When the (11-20) surface of Au2CuSn3 in P6322 (11.1 Å film) is calculated with r²SCAN+D3(BJ), the D(E) averaged from about 0.2 eV below to about 0.2 eV above EF is 0.440 states/eV per atom.
When CuKCs4O2Te in P4/mmm, No. 123 is calculated with HSE, the calculated electronic band gap is 2.02 eV.
When HgGa2Te2Se2 in P1 is calculated with GGA-PBEsol, the VRH shear modulus G is 18.20 GPa, the modulus of elasticity (Hill average) is 46.12 GPa, the polycrystalline Poisson's ratio ν (Hill average) is 0.267, the polycrystalline longitudinal sound velocity is 3.019 km/s, the speed of sound (shear waves, polycrystal) is 1.703 km/s and the Debye characteristic temperature from elastic data is 184.7 K.
We ran DD-r²SCANH on phosphorus substituting for vanadium in ilmenite-type VCuO3 in R-3, No. 148 (1/8 substitution) and found that its calculated widest gap in the density of states around EF is 0.881 eV and its calculated E_LUMO − E_HOMO is 0.881 eV.
When indium substituting for titanium in TiSrF6 in Fm-3m, No. 225 (1/4 substitution) is calculated with vdW-DF-C09, the total magnetization of the cell is 0.999 μB and the largest on-site spin moment is 0.110 μB.
We ran GGA-PBEsol on the (010) surface plane of Bi4AuPd in P21/c, No. 14 (13.6 Å thick) and found that its D(E) averaged from about 0.2 eV below to about 0.2 eV above EF is 0.458 states/eV per atom.
When lutetium substituting for yttrium (next to 3 P and 3 Te) in Y8P3Te4Se in R-3m, No. 166 (1/16 substitution) is calculated with r²SCAN, the substitution energy E_sub is 0.38 eV.
When tetragonal YC2 is calculated with LDA, the D(E) averaged from about 0.4 eV below to about 0.4 eV above EF is 0.266 states/eV per atom.
We ran LDA on Pb7SnS2Se2Te4 in I4mm, No. 107 (remark: doubtful: it includes the strain energy of another functional's geometry) and found that its E_mix (ref. Pb4SSeTe2 and Sn4SSeTe2, both P4mm) is -2.871 meV atom⁻¹.
We ran r²SCAN on Sc4PAsSb2 in Imma and found that its formation enthalpy is -1.33 eV/atom.
When Al3RhNb2 in P63/mmc, No. 194 is calculated with GGA-PBEsol, the single-crystal elastic constant C33 is 301.1 GPa, the single-crystal elastic constant C44 is 104.0 GPa, the polycrystalline Poisson's ratio ν (Hill average) is 0.259, the polycrystalline longitudinal sound velocity is 6.772 km/s, the speed of sound (shear waves, polycrystal) is 3.865 km/s and the Debye characteristic temperature from elastic data is 516.1 K.
We ran HSE on a neutral phosphorus-site vacancy in BPSe4 in I-4, No. 82 (simulation box of 30 atoms) and found that its calculated widest gap in the density of states around EF is 1.781 eV, its calculated E_LUMO − E_HOMO is 0.000 eV, its total magnetization of the cell is 1 μB and its largest on-site spin moment is 0.125 μB.